DFT results

We ran r²SCAN on VCrGe in Pnma and found that its m(V) is -1.69 μB, its m(Cr) is 2.75 μB and its m(Ge) is -0.05 μB.
When HfNb₅Mo₆ in Immm is calculated with r²SCAN, the average partial charge on hafnium by Bader partitioning is 1.09 e, the average partial charge on niobium by Bader partitioning is 0.55 e and the average partial charge on molybdenum by Bader partitioning is -0.64 e.